DFT results

Within PBEsol+D3(BJ), a substitutional Se impurity at the Cl site in γ-CuCl (on 1 of 16 sublattice sites) (remark: doubtful: it includes the strain energy of another functional's geometry) is found to have a substitution energy of 1.3 eV. Within r²SCAN, Br substituting for S (site 3 of 3) in monoclinic Ga2S3 (Cc) (1 in 18) is found to have a substitution energy of 1.3 eV. Within GGA-PBEsol, a substitutional O impurity at the N site (next to 3 Hf and 3 Ti) in HfZrTiN₃ (No. 156) (on 1 of 12 sublattice sites) is found to have a substitution energy of -1.3 eV. Within GGA-PBEsol, a substitutional Pt impurity at the Au site in A15 Nb₃Au (on 1 of 8 sublattice sites) is found to have a substitution energy of -1.2 eV. A substitutional Si impurity at the Bi site (site 3 of 4) in Bi₄I₃Br (No. 8) (on 1 of 12 sublattice sites) was studied in BLYP+D3 (remark: doubtful: it includes the strain energy of another functional's geometry), where its substitution energy equals 1.4 eV. Within GGA-PBE, a substitutional Zn impurity at the Li site in LiH (No. 166) (doped at 1 in 16, biaxially strained by -2.4% in the (111) plane) (remark: doubtful: it includes the strain energy of another functional's geometry) is found to have a substitution energy of 2.7 eV. Within r²SCAN+D3(BJ)-ATM, a substitutional Bi impurity at the Sn site in NbSnTe₄ (No. 10) (on 1 of 4 sublattice sites) (remark: doubtful: it includes the strain energy of another functional's geometry) is found to have a substitution energy of 0.2 eV. Within MACE-MPA-0 (machine-learned potential), substitutional Co in face-centered cubic Ru (on 1 of 27 sublattice sites) is found to have a substitution energy of 0.4 eV. Within LDA, a substitutional Ag impurity at the Ti site in HfTiB₄ (No. 191) (on 1 of 4 sublattice sites) (remark: doubtful: it includes the strain energy of another functional's geometry) is found to have a substitution energy of 6.8 eV. Within GGA-PBE, a substitutional Ga impurity at the Zn site (site 1 of 2) in ZnCdSe₂ (No. 156) (on 1 of 8 sublattice sites) (remark: doubtful) is found to have a substitution energy of 0.9 eV. Within SCAN, Mo substituting for Cr in Cr (Im-3m) (1 in 32) (remark: doubtful: it includes the strain energy of another functional's geometry) is found to have a substitution energy of 0.5 eV. P substituting for Si (site 3 of 3) in Si3C (Imm2) (1 in 24) was studied in PET-OMat-S (machine-learned potential), where its substitution energy equals 0.8 eV. A substitutional Se impurity at the Sb site (next to 1 Si) in Sr₃Si₂Sb₄ (No. 15) (on 1 of 16 sublattice sites) was studied in PET-OMAD-S+D3(BJ) (machine-learned potential), where its substitution energy equals -1.5 eV. A substitutional As impurity at the Sb site in AuSb₂ (No. 205) (on 1 of 16 sublattice sites) was studied in PET-OMat-S (machine-learned potential), where its substitution energy equals 0.2 eV. A substitutional Ge impurity at the Al site (site 3 of 6) in triclinic Mn₄Al₁₁ (on 1 of 22 sublattice sites) was studied in RPBE (remark: doubtful: it includes the strain energy of another functional's geometry), where its substitution energy equals 0.4 eV. S substituting for N (next to 1 Ge and 2 Si) in GeSi5N8 (I-4) (1 in 16) was studied in LAK (remark: doubtful: it includes the strain energy of another functional's geometry), where its substitution energy equals 5.3 eV. Within GGA-PBEsol, a substitutional Ga impurity at the Al site (next to 4 Pt) in Pt₃CuAl₈ (No. 65) (on 1 of 16 sublattice sites) (remark: doubtful) is found to have a substitution energy of 0.4 eV. Within GGA-PBE, a substitutional Nb impurity at the Ta site in TaN (No. 187) (doped at 1 in 18, biaxially strained by -2.4% in the (0001) plane) (remark: doubtful: it includes the strain energy of another functional's geometry) is found to have a substitution energy of -0.1 eV. Se substituting for As in CuAu-ordered GaAlAs2 (P-4m2) (1 in 16) was studied in LDA (remark: doubtful: it includes the strain energy of another functional's geometry), where its substitution energy equals 0.4 eV. Ba substituting for K in K2SbNbO6 (Pmm2) (1 in 8) was studied in r²SCAN+D3(BJ)-ATM+SOC (remark: doubtful: it includes the strain energy of another functional's geometry), where its substitution energy equals -2.5 eV. A substitutional Pb impurity at the Ag site in AgAuF₄ (No. 69) (on 1 of 4 sublattice sites) was studied in GGA-PBEsol, where its substitution energy equals -2.9 eV. Within PBE+D3(BJ), a substitutional Sn impurity at the In site in InP (No. 119) (doped at 1 in 16, biaxially strained by -0.5% in the (001) plane) (remark: doubtful: it includes the strain energy of another functional's geometry) is found to have a substitution energy of 0.8 eV. A substitutional Fe impurity at the Nb site in WNbS₃Te (No. 156) (on 1 of 4 sublattice sites) was studied in LDA (remark: doubtful: it includes the strain energy of another functional's geometry), where its substitution energy equals 0.7 eV. Within GGA-PBE, a substitutional Si impurity at the Ga site in ScGa₂AlN₄ (No. 111) (on 1 of 8 sublattice sites) (remark: doubtful: it includes the strain energy of another functional's geometry) is found to have a substitution energy of -0.1 eV. A substitutional Mo impurity at the Nb site (site 1 of 5) in TaNb₅N₆ (No. 8) (on 1 of 15 sublattice sites) was studied in r²SCAN, where its substitution energy equals 1.9 eV. A substitutional Te impurity at the Br site (13-fold site) in phosgenite-type Pb₂CO₃Br₂ (on 1 of 8 sublattice sites) was studied in GGA-PBEsol, where its substitution energy equals 2.6 eV. Within GGA-PBEsol, a substitutional N impurity at the C site in ScAlCO (No. 166) (on 1 of 8 sublattice sites) is found to have a substitution energy of -2.2 eV. Within rev-vdW-DF2, a substitutional Zn impurity at the Sb site (next to 6 Se) in GeSb₂Se₂Te₂ (No. 160) (on 1 of 8 sublattice sites) (remark: doubtful: it includes the strain energy of another functional's geometry) is found to have a substitution energy of -0.2 eV. A substitutional Ge impurity at the Al site in CdInAlO₄ (No. 160) (on 1 of 4 sublattice sites) was studied in PET-OMAD-S (machine-learned potential), where its substitution energy equals 3.6 eV. A substitutional Ti impurity at the Ta site in TaNbCo₆ (No. 123) (on 1 of 4 sublattice sites) was studied in GGA-PBEsol, where its substitution energy equals -0.1 eV. Within LDA, O substituting for P in Na2Mn2PAs (P4mm) (1 in 4) (remark: doubtful: it includes the strain energy of another functional's geometry) is found to have a substitution energy of -0.9 eV. Within SevenNet-0 (machine-learned potential), a substitutional Zn impurity at the In site (site 1 of 2) in In₂GaAl₃N₆ (No. 8) (on 1 of 6 sublattice sites) is found to have a substitution energy of 0.2 eV.